| Formula | Case | Theory | Cr 3d contribution to the orbital occupied by the extra electron at the optimized anion geometry [%] | O 2p contribution to the orbital occupied by the extra electron at the optimized anion geometry [%] | Root-mean-square (RMS) radius of the orbital occupied by the extra electron in the geometry-optimized anion [angstrom] |
|---|---|---|---|---|---|
| gaseous Cr(OAc)3 | name: tris(acetato)chromium | ωB97M-V//ωB97X-D3(BJ) | 73 | 19 | 1.4 |